Simulation summary

Crystal & Space group & Case & Theory & Remark & Result \\
\hline
Ta5Ge & P2/m, #10 & - & r2SCAN & - & volume 17.6 Å³ per atom \\
CrSnF7 & Imma, #74 & - & r2SCAN+U+rVV10 & - & largest atomic moment 2.40 μB; magnetisation 0.00 T; lead of parallel spins over the best other order -4 meV per magnetic atom \\
MgZnTe2 & I-42d, #122 & - & r2SCAN & - & shear modulus 18 GPa; Young's modulus 48 GPa \\
VCr3Ni3 & Amm2, #38 & - & r2SCAN & the magnetic order is undecided & net magnetic moment 0.09 μB per atom \\
Hf3P4 & I-43d & (111) surface & r2SCAN & - & surface energy 1.16 J/m² \\
SnGe2Si & Pca21, #29 & - & r2SCAN & - & net magnetic moment 0.00 μB per atom \\
MgB3N3Se & P-1, #2 & - & HSE06 & - & calculated band gap 3.94 eV \\
Nb2FeB2 & P4/mbm, #127 & - & r2SCAN & - & net magnetic moment 0.00 μB per atom \\
YInHfTe5 & P1, #1 & - & r2SCAN+rVV10 & - & density 6.15 g/cm³; energy above competing phases 46 meV/atom; cohesive energy 4.25 eV/atom; states at Fermi level 0.13 per eV per atom \\
Ga2Ge2O4(CO3)2(O2) & C2, #5 & - & r2SCAN+rVV10 & - & formation energy -1.50 eV per atom \\
RhVO4 & P43, #78 & - & r2SCAN & - & density 5.85 g/cm³; energy above competing phases 17 meV/atom; cohesive energy 5.42 eV/atom \\
ZrNbMoN5 & Cmc21, #36 & - & r2SCAN & - & density 5.47 g/cm³; energy above competing phases 87 meV/atom; cohesive energy 6.18 eV/atom \\
ScTi3O6 & C2, #5 & - & r2SCAN+U & - & largest atomic moment 0.65 μB; magnetisation 0.00 T \\
Ta(CN2)N & Pm, #6 & - & r2SCAN+rVV10 & - & formation energy -0.23 eV per atom \\
Mn2NbSi & Fm-3m & - & r2SCAN & - & net magnetic moment 0.25 μB per atom \\
ScRuN & Pmma, #51 & no spin & r2SCAN & - & volume 12.7 Å³ per atom \\